First-principles data

Calculations on Vac_{Zn}^{0} (site 1 of 2) in Sc3Zn2InO8 [No. 8] (relative to the pure elements, supercell of 28 atoms) with PBE (remark: doubtful: it includes the strain energy of another functional's geometry) yield a formation energy of 5.96 eV. Calculations on Sb_{i}^{0} in GeBiSbTe4 [No. 160] (relative to the pure elements, supercell of 28 atoms) with PET-MAD-S 1.6 (machine-learned potential) (remark: doubtful: it includes the strain energy of another functional's geometry) yield a formation energy of 2.12 eV. With r2SCAN, we obtain for Vac_{O}^{0} (next to 2 Pd) in Ba2PdO3 [No. 71] (relative to the pure elements, supercell of 30 atoms) (remark: doubtful: it includes the strain energy of another functional's geometry) a formation energy of 3.30 eV. With PBEsol, we obtain for Vac_{Ti}^{0} in TiSiN2O [No. 9] (relative to the pure elements, supercell of 40 atoms) a formation energy of 13.13 eV. Calculations on In_{i}^{0} in Ti4InAlC2 [No. 187] (relative to the pure elements, supercell of 32 atoms) with PET-OMat-S (machine-learned potential) yield a formation energy of 2.13 eV. With PBEsol, we obtain for a neutral As-on-P antisite in InBPAs [P3m1] (36-atom cell, from the pure elements) a formation energy of 0.55 eV. With PBEsol, we obtain for Li_{i}^{0} in frankdicksonite (BaF2) (24-atom supercell, Ba-rich conditions) (remark: doubtful: it includes the strain energy of another functional's geometry) a formation energy of 1.92 eV. With PBEsol, we obtain for a neutral Hg vacancy in AgHgAsS3 [Cc] (36-atom cell, from the pure elements) a formation energy of 1.93 eV. With PET-OMAD-S (machine-learned potential), we obtain for Vac_{Si}^{0} (8-fold site) in Al8C3Si3 [No. 2] (relative to the pure elements, supercell of 28 atoms) a formation energy of 0.37 eV. With PBE, we obtain for a neutral Nb vacancy in WC-type NbN [P-6m2] (54-atom cell, Nb-rich) a formation energy of 3.37 eV. With SCAN, we obtain for Vac_{Ta}^{0} in HfTaC2 [No. 166] (relative to the pure elements, supercell of 32 atoms) (remark: doubtful: it includes the strain energy of another functional's geometry) a formation energy of 5.50 eV. Calculations on Vac_{K}^{0} in KLuS2 [No. 166] (relative to the pure elements, supercell of 28 atoms) with WC (remark: doubtful: it includes the strain energy of another functional's geometry) yield a formation energy of 3.41 eV. With LDA, we obtain for Si_{Ge}^{0} in Si2CGe [No. 115] (biaxially strained by -1% in the (001) plane (ordered-cell indices), supercell of 32 atoms, chemical potentials of the pure elements) a formation energy of -0.18 eV. With WC, we obtain for Li_{i}^{0} in TiPtSi [No. 216] (relative to the pure elements, supercell of 24 atoms) (remark: doubtful: it includes the strain energy of another functional's geometry) a formation energy of 0.14 eV. With PBEsol, we obtain for Vac_{O}^{0} (site 2 of 3) in NbTi3O8 [No. 65] (relative to the pure elements, supercell of 24 atoms) a formation energy of 5.55 eV. With r2SCAN, we obtain for Vac_{O}^{0} (next to 4 Zr) in HfZr4O10 [No. 87] (relative to the pure elements, supercell of 45 atoms) a formation energy of 6.53 eV. With LDA, we obtain for H_{i}^{0} in TaV4Cr [No. 216] (relative to the pure elements, supercell of 24 atoms) (remark: doubtful: it includes the strain energy of another functional's geometry) a formation energy of -0.84 eV. With r2SCAN, we obtain for Vac_{As}^{0} (site 6 of 6) in In7AlAs6Sb2 [No. 6] (relative to the pure elements, supercell of 32 atoms) a formation energy of 2.64 eV. With PBEsol, we obtain for a neutral Se vacancy (next to 1 Al) in LiLu4AlSe8 [F-43m] (28-atom cell, from the pure elements) a formation energy of 3.57 eV. Calculations on Si_{W}^{0} in VWGe2Si2 [No. 38] (relative to the pure elements, supercell of 36 atoms) with r2SCAN yield a formation energy of 3.88 eV. With PET-MAD-S 1.6 (machine-learned potential), we obtain for As_{Al}^{0} (site 1 of 3) in Ga3Al3P4As2 [No. 25] (relative to the pure elements, supercell of 24 atoms) a formation energy of 2.88 eV. Calculations on a neutral Ti vacancy in TiAlO3 [R3c] (40-atom cell, from the pure elements) with vdW-DF-C09 (remark: doubtful: it includes the strain energy of another functional's geometry) yield a formation energy of 0.96 eV. Calculations on Si_{i}^{0} in SiO2 [No. 5] (24-atom supercell, O-rich conditions) with SevenNet-l3i5 (machine-learned potential) yield a formation energy of 11.49 eV. With PET-OMAD-S (machine-learned potential), we obtain for a neutral B interstitial in rock-salt ZrN [Fm-3m] (32-atom cell, N-rich) a formation energy of 4.12 eV.